{"compound": "ZnNb2B6", "space_group": "P6/mmm, hexagonal", "method": "HSE06 hybrid DFT", "density of states within about 0.2 eV of the Fermi level [states/eV per atom]": 0.159, "shear modulus (Hill average) [GPa]": 197.9, "Young's modulus (Hill average) [GPa]": 475.8, "elastic constant C11 [GPa]": 588.8, "elastic constant C12 [GPa]": 131.3, "elastic constant C13 [GPa]": 125.4}
{"compound": "CaAl2SiSn", "space_group": "P3m1, trigonal", "system": "at the lattice parameters of SrAl2SiSn", "method": "DFT-LDA", "density of states within about 0.2 eV of the Fermi level [states/eV per atom]": 0.209}
{"compound": "Zr2InZn", "space_group": "P4/mmm", "method": "DFT-LDA", "density of states within about 0.2 eV of the Fermi level [states/eV per atom]": 0.805, "mean Fermi velocity [10⁵ m/s]": 3.055}
{"compound": "CdRh2In", "space_group": "Fm-3m, cubic", "method": "SG4", "density of states within about 0.2 eV of the Fermi level [states/eV per atom]": 0.360, "mean Fermi velocity [10⁵ m/s]": 6.007}
{"compound": "RuGe2", "space_group": "C2/m, monoclinic", "system": "P = 5 GPa", "method": "DFT (PBEsol)", "density of states within about 0.2 eV of the Fermi level [states/eV per atom]": 0.211}
{"compound": "YPt6B2", "space_group": "P6/mmm, hexagonal", "method": "DFT-LDA", "density of states within about 0.2 eV of the Fermi level [states/eV per atom]": 0.292}
{"compound": "Pt5In", "space_group": "P-62m, hexagonal", "method": "HSE06 hybrid DFT", "density of states within about 0.2 eV of the Fermi level [states/eV per atom]": 0.780}
{"compound": "TaPt", "space_group": "Amm2", "system": "on the lattice of MoPt", "method": "DFT (PBEsol)", "density of states within about 0.2 eV of the Fermi level [states/eV per atom]": 0.898}
{"compound": "CoNiGe2Si2", "space_group": "R-3m, rhombohedral", "method": "rev-vdW-DF2", "density of states within about 0.2 eV of the Fermi level [states/eV per atom]": 0.234}
{"compound": "Sc2TiPt3", "space_group": "Immm, orthorhombic", "method": "HSE06 hybrid DFT", "density of states within about 0.2 eV of the Fermi level [states/eV per atom]": 0.337}
{"compound": "MoMn4", "space_group": "I4/m, tetragonal", "method": "PBEsol+SOC", "remark": "doubtful", "density of states within about 0.2 eV of the Fermi level [states/eV per atom]": 1.620, "largest spin moment on one atom [μB]": 2.823, "largest orbital moment on one atom, in size [μB]": 0.009}
{"compound": "La2AsTe", "space_group": "R-3m", "system": "-1% biaxial strain in the (11-20) plane", "method": "HSE06 hybrid DFT", "density of states within about 0.2 eV of the Fermi level [states/eV per atom]": 0.362, "mean Fermi velocity [10⁵ m/s]": 6.523, "energy relative to the unstrained cell [meV/atom]": 2.421, "mean in-plane stress, positive in tension [GPa]": -1.257}
{"compound": "In2BBi3", "space_group": "Cm, monoclinic", "method": "HSE12s+SOC", "density of states within about 0.2 eV of the Fermi level [states/eV per atom]": 0.438}
{"compound": "In4S3SeTe2", "space_group": "R3m, rhombohedral", "method": "DFT-LDA", "density of states within about 0.2 eV of the Fermi level [states/eV per atom]": 0.186}
{"compound": "Ta3ZrW2C3", "space_group": "P3m1, trigonal", "method": "r²SCAN+rVV10", "density of states within about 0.2 eV of the Fermi level [states/eV per atom]": 0.448}
{"compound": "HfPd2Ag", "space_group": "P4/mmm, tetragonal", "method": "r²SCAN+D3(BJ)-ATM+SOC", "density of states within about 0.2 eV of the Fermi level [states/eV per atom]": 0.713, "mean Fermi velocity [10⁵ m/s]": 3.976}
{"compound": "TiPt2Ge3", "space_group": "Pm, monoclinic", "method": "DFT (PBEsol)", "density of states within about 0.2 eV of the Fermi level [states/eV per atom]": 0.512, "shear modulus (Hill average) [GPa]": 42.62, "Young's modulus (Hill average) [GPa]": 115.0, "Drude plasma energy (mean over directions) [eV]": 3.602, "resistivity times mean free path, ρλ (mean over directions) [10⁻¹⁶ Ω m²]": 15.78, "Poisson's ratio (Hill average)": 0.350}
{"compound": "Sc2AuAg", "space_group": "P4/mmm, tetragonal", "method": "r2SCAN meta-GGA", "density of states within about 0.2 eV of the Fermi level [states/eV per atom]": 0.668, "mean Fermi velocity [10⁵ m/s]": 4.866, "Drude plasma energy (mean over directions) [eV]": 5.366, "Drude plasma energy (in the basal plane) [eV]": 5.425, "Drude plasma energy (along c) [eV]": 5.247, "resistivity times mean free path, ρλ (mean over directions) [10⁻¹⁶ Ω m²]": 10.10}
{"compound": "YAuSi", "space_group": "P-62m, hexagonal", "method": "DFT-LDA", "density of states within about 0.2 eV of the Fermi level [states/eV per atom]": 0.190}
{"compound": "ordered Ge0.5Sn0.5", "space_group": "Pmna, orthorhombic", "system": "at the lattice parameters of SiSn", "method": "r2SCAN meta-GGA", "density of states within about 0.2 eV of the Fermi level [states/eV per atom]": 0.069}
{"compound": "Y3PdAl5", "space_group": "P-62m, hexagonal", "method": "HSE06 hybrid DFT", "density of states within about 0.2 eV of the Fermi level [states/eV per atom]": 0.243}
{"compound": "WV3C4", "space_group": "P-6m2, hexagonal", "system": "at the lattice parameters of WMo3C4", "method": "r²SCAN+D3(BJ)-ATM", "density of states within about 0.2 eV of the Fermi level [states/eV per atom]": 0.856}
{"compound": "Co2PtPdSi2", "space_group": "P4mm, tetragonal", "system": "+1.5% [110] uniaxial strain", "method": "vdW-DF-cx", "density of states within about 0.2 eV of the Fermi level [states/eV per atom]": 0.783, "energy relative to the unstrained cell [meV/atom]": 2.029, "uniaxial stress, positive in tension [GPa]": 3.380}
{"compound": "TiNbRu", "space_group": "I4mm", "method": "r²SCAN+SOC", "density of states within about 0.2 eV of the Fermi level [states/eV per atom]": 0.375, "mean Fermi velocity [10⁵ m/s]": 5.989}
{"compound": "HfTi3Mo2Pt2", "space_group": "I4mm, tetragonal", "system": "(110) biaxial strain, ε∥ = +2.4%, ε⊥ = 0", "method": "vdW-DF2", "density of states within about 0.2 eV of the Fermi level [states/eV per atom]": 0.709, "energy relative to the unstrained cell [meV/atom]": 19.33, "mean in-plane stress, positive in tension [GPa]": 7.403}
{"compound": "TiCuAl3", "space_group": "P3m1, trigonal", "method": "r²SCAN-L", "density of states within about 0.2 eV of the Fermi level [states/eV per atom]": 0.590}
{"compound": "ε-Ag3Sn", "space_group": "Pmmn", "method": "LAK", "density of states within about 0.2 eV of the Fermi level [states/eV per atom]": 0.244}
{"compound": "In4BAs4Sb", "space_group": "R3m, rhombohedral", "system": "P = 3 GPa", "method": "r2SCAN meta-GGA", "remark": "doubtful", "density of states within about 0.2 eV of the Fermi level [states/eV per atom]": 0.079}
{"compound": "Sc4AsSe3", "space_group": "Cmmm, orthorhombic", "system": "(001) biaxial strain, ε = +3%", "method": "r2SCAN meta-GGA", "density of states within about 0.2 eV of the Fermi level [states/eV per atom]": 0.494, "energy relative to the unstrained cell [meV/atom]": 17.58, "mean in-plane stress, positive in tension [GPa]": 4.416}
{"compound": "Ca2Sn3Al", "space_group": "Cm, monoclinic", "system": "at the lattice parameters of Ca2Ga3Al", "method": "HSE12", "density of states within about 0.2 eV of the Fermi level [states/eV per atom]": 0.347}
{"compound": "NiZnAl", "space_group": "P42/mmc", "system": "on the lattice of NiZnGa", "method": "HSE06 hybrid DFT", "density of states within about 0.2 eV of the Fermi level [states/eV per atom]": 0.281, "largest spin moment on one atom [μB]": 0.029}
{"compound": "BaPt3P", "space_group": "P4mm", "system": "on the lattice of SrPt3P", "method": "OFR2", "density of states within about 0.2 eV of the Fermi level [states/eV per atom]": 0.582}